DFT results

HSE06 hybrid DFT gives interstitial Mo in monoclinic HfO2 (P21/c) (charge +2, spin 1, about Ci symmetry, nucleus: Mo with 6 O at 2.05 to 2.37 Å and 2 Hf at 2.56 Å, part of the defect and with the most spin) (remark: not checked against measurements; the ground state is unsure) a quadrupole coupling eQVzz/h of ⁹⁵Mo of -12.7 MHz and a field-gradient asymmetry η of 0.17.